When intermetallic CeMn4Al8 [I4/mmm] is calculated with r²SCAN, the cell volume per atom is 15.8 A^3/atom. When lanthanum carbide (La4C7) [P2_1/c] is calculated with r²SCAN, the cell volume per atom is 17.6 A^3/atom.